Simulation summary

Pd8GaTe2 (Immm) by r²SCAN → unscreened plasma energy of free electrons 3.15 eV, least unscreened plasma energy over polarisations 2.74 eV, plasmonic quality −ε1/ε2 at 633 nm 0.19, sunlight absorbed by an opaque piece 41 %, daylight through a 10 nm film 25 %, width of hyperbolic range 0.00 eV
Hf3Ga (Cmcm) by r²SCAN → volume 20.5 Å³ per atom